Computed values

## ordered InP<sub>0.5</sub>As<sub>0.5</sub> (#115)
CHGNet 0.3.0 (machine-learned potential) results
remark: without LO-TO splitting
highest zone-center phonon frequency: 207 cm-1

## In1 Ir1 Rh6 (#123)
HSE06 results
remark: without LO-TO splitting
highest zone-center phonon frequency: 242 cm-1

## SnZrO3 (Amm2)
r2SCAN results
remark: without LO-TO splitting
highest zone-center phonon frequency: 580 cm-1

## Nb3Co3GeSi2 (P-6)
PET-OMat-S (machine-learned potential) results
remark: without LO-TO splitting
highest zone-center phonon frequency: 408 cm-1